Simulation summary

V1 W3 [Immm] was studied in MACE-MPA-0 (machine-learned potential), where its bulk elastic modulus equals 333 GPa.
N1 Zr4 [Pm-3m] was studied in PBEsol, where its bulk elastic modulus equals 145 GPa.